Within r2SCAN on r2SCAN+rVV10 geometries, an I atom (bonded to Hf) of intact adsorbed HfI4 on p(2×2) asymmetric-dimer reconstruction of clean Ge(100) (at a coverage of 0.78/nm²) is found to have a net Bader charge of the iodine atom in the ground state of -0.49 e. Within r2SCAN on r2SCAN+rVV10 geometries, an unsupported (100) nanosheet comprising 6 cationic layers of antipolar Pbca-HfO2 (indexed with a = 10.0 Å, b = 5.2 Å, c = 5.0 Å, coverage of 2 HCl per 26 Å² on each surface) (remark: not checked against measurements; the bare film is only metastable) is found to have an adsorption energy per HCl relative to the bare film (negative if favorable) of -1.874 eV. Within HSE06 ΔSCF on r2SCAN+rVV10 geometries, a C atom (in C7H17HfN2O2; bonded to 3 H and N; one of 2 alike) of the adsorbed product of the step O-Hf(NEtMe)3* + HCOOH → O-Hf(NEtMe)2(O2CH)* + HNEtMe (earlier: Hf(NEtMe)4 binds at O-H and loses NEtMe as HNEtMe) on hydroxylated α-cristobalite SiO2(101) (single silanols, 4.9 OH/nm²) (at a coverage of 0.61/nm²) (remark: not checked against measurements; the product may have lower forms) is found to have a core-level shift of C 1s, referenced to C bonded to 3 H and N in isolated Hf(NEtMe)4, mean of 4 such atoms of 0.01 eV. Within r2SCAN+rVV10//rev-vdW-DF2, Si(CH3)2(OC(CH3)(CHC(CH3)(O)))* → acac* + Si(CH3)2* on Pt(111) (acac: acetylacetonate) (remark: not checked against measurements) is found to have a ΔE of reaction with adsorbates at infinite separation of 0.52 eV. the splitting of surface-bound SiH4 into adsorbed SiH3 and one hydrogen adatom on the silicon-terminated (112) face of tetragonal WSi2 precovered with 6.4 bromine atoms per square nanometer (surface cell area 1.24 nm²) was studied in harmonic transition-state theory on RPBE//rev-vdW-DF2 (remark: the layer has a lower arrangement that the search missed; the surface itself rearranges), where its log10 of the reactive sticking coefficient at 300 °C, neglecting site blocking by the layer equals -17.5. Within r2SCAN+rVV10, the reaction O-H* + GeH4 → O-GeH3* + H2 (first ligand exchange) on hydroxylated α-phase Al2O3(0001) at 15.3 bridging OH per nm² (1.37 nm² supercell) is found to have a theoretical electronic gap of the thin slab model with its surface states prior to the reaction step of 4.97 eV, a theoretical HOMO–LUMO gap of the thin slab at the TS (including surface states) of 3.93 eV and a theoretical thin-slab band gap including surface states after the reaction and removal of any gaseous product of 4.87 eV. The etch step (*Si)Si(OH)3 + H2O2(g) → *Si(OH) + Si(OH)4(g) (H2O2 breaking the last Si-Si back bond; once the site has reacted with 2 H2O) on Si(110) surface with each topmost Si atom bonded to one H atom (1.25 nm² surface cell) was studied in r2SCAN+rVV10 (remark: its k-points omit Γ, so the gap may be too wide), where its theoretical thin-slab bandgap (before the etch step, surface states included) equals 2.07 eV and its theoretical HOMO–LUMO gap of the thin slab at the transition state, including surface states equals 1.58 eV. The reaction Sn(NMe2)4 → Sn(NMe2)3* + NMe2* (dissociative adsorption) on bare (101) surface of anatase TiO2 (1.16 nm² supercell) was studied in r2SCAN+rVV10 (remark: not checked against measurements), where its pre-reaction adsorption energy (negative = energetically favorable) equals -2.58 eV, its E_rxn of the product vs. separated reactants equals -2.48 eV and its reaction energy referenced to the separated reactants, for the most favorable site found equals -2.91 eV. Within DD-RSH-CAM, a P_i center in α-Bi2Se3 (remark: a lower state may be missing; spin-orbit coupling matters here, and is left out; a charge may not be stable; an unsure finite-size correction; this method missed its lab check) is found to have a transition level ε(5+/3+) measured from the VBM of 0.15 eV and a transition level ε(5+/3+) measured down from the CBM of 0.59 eV. the reaction Ir(cod)(Cp)* → Ir(Cp)* + cod* on Ir(211) precovered with 7.7 O per nm² (1.82 nm² cell, cod: 1,5-cyclooctadiene) was studied in harmonic transition-state theory on optB88-vdW//rev-vdW-DF2 (remark: the same calculation in rev-vdW-DF2 missed its lab check on clean surfaces' barriers; may be too fast, as any rise to the separated fragments isn't counted), where its log₁₀ of the forward rate constant k_f (s⁻¹) at 200 °C equals -2.8, its log₁₀ of the forward rate constant k_f (s⁻¹) at 300 °C equals 0.2 and its log₁₀ of the forward rate constant k_f (s⁻¹) at 400 °C equals 2.2. Within r2SCAN+rVV10 with HSE06 band edges, a Pd_Hf center in CdI2-type HfS2 (remark: less sure for a partly filled d or f shell; a lower state may be missing) is found to have a transition level ε(0/-) measured from the VBM of 1.21 eV and a transition level ε(0/-) measured down from the CBM of 0.64 eV. Within RPBE, an isolated W atom on Cu(100) precovered with 1/4 monolayer of S (remark: the same calculation in r2SCAN+rVV10 missed its lab check on metal adatoms; the adatom is metastable, as it's lower once it enters or rearranges the surface; the added element's arrangement is assumed) is found to have an adatom adsorption energy E_ads (gas-phase atom as zero, negative if bound) of -4.559 eV.